{"formula": "Cd2SeTe", "sg": "Pmmn", "xc": "PBEsol", "atomic volume [A^3/atom]": 25}
{"formula": "LaAu2B2C", "sg": "I4/mmm", "xc": "LDA", "formation enthalpy [eV atom⁻¹]": -0.3}
{"formula": "CdInSbSe", "sg": "R3m", "xc": "SevenNet-l3i5 (machine-learned potential)", "formation enthalpy [eV atom⁻¹]": -0.4}
{"formula": "AlBAs2", "sg": "P-4m2", "case": "biaxial ε∥ = -0.75%, (001) plane", "xc": "optB88-vdW", "atomic volume [A^3/atom]": 18}
{"formula": "ZnGaAsO", "sg": "Pca2_1", "xc": "r²SCAN", "atomic volume [A^3/atom]": 17}
{"formula": "gamma-silicon nitride", "case": "+3.6% shear deformation between [001] and [110]", "xc": "GFN1-xTB (tight binding)", "total energy per atom referenced to zero strain [meV per atom]": 7.502, "tangential stress [GPa]": 7.397}
{"formula": "NaMgAsO4", "sg": "I-4", "xc": "HSE06", "computed Eg [eV]": 5.8}
{"formula": "ZrTiC", "sg": "P-62m", "xc": "HSE06", "computed Eg [eV]": 0.0}
{"formula": "ScRhFeCd", "sg": "F-43m", "xc": "HSE06", "formation enthalpy [eV atom⁻¹]": -0.2}
{"formula": "anorpiment (As2S3)", "sg": "P-1", "xc": "LDA", "remark": "doubtful: it includes the strain energy of another functional's geometry", "formation enthalpy [eV atom⁻¹]": -0.2, "lab value": "As2S3 (orpiment, P21/c): formation enthalpy -91.6 kJ/mol (298.15 K)"}
{"formula": "MgAl2Se4", "sg": "I-42m", "xc": "LDA", "frequency of the lowest Γ-point optical mode (negative values denote imaginary frequencies) [cm-1]": 86.09, "direction-averaged optical dielectric constant": 5.882, "polarization-averaged long-wavelength refractive index": 2.425, "linear birefringence (e-ray index minus o-ray index)": -0.079}
{"formula": "Ba4ClF7", "sg": "Pm", "xc": "HSE06", "computed smallest direct gap [eV]": 7.501}